Compound, Space group, Case, Theory, Result
Ti2MnO5, C2/c, at 600 K, r2SCAN+U, median heat-carrier MFP 11 nm; median vg (heat carriers) 3.7 km/s; median relaxation time τ of the heat carriers 2.4 ps
half-Heusler BiNiMg, -, -, r2SCAN meta-GGA, λ 0.29; percentage of the electron-phonon coupling constant λ from the three lowest branches 41 %; SC transition temperature (Tc) 0.00 K; anisotropic Tc 0.00 K; renormalized Sommerfeld coefficient γ0(1 + λep) 4.3 mJ/(K² mol of formula units); density of states at the Fermi level for both spins 0.47 per eV per atom
Pd3Te4, Fd-3m, -, PBEsol+SOC, Drude plasma frequency 3.5 eV; rms electron speed at EF 0.42 ×10⁶ m/s; density of states at the Fermi level for both spins 0.64 per eV per atom; λ 0.47; electron–phonon transport coupling constant λtr 0.47; λtr-weighted median phonon energy 10 meV
Sn3SrSe4, Pm, -, r2SCAN+rVV10 and r2SCAN, single-crystal elastic constant C46 0.1 GPa